First-principles data

At the DFT-r2SCAN level, ordered InGa0.5Al0.5O3 in P-6m2 (remark: doubtful) shows a hole mass (harmonic mean over directions) of 1.876 m_e.